DFT results

Q: What does DFT (PBEsol) give for AgCdInS3 (space group Cm) (element: Cd)?
A: The mean shielding of ¹¹³Cd is 3030 ppm and the spread of ¹¹³Cd's shielding between its sites is 0 ppm.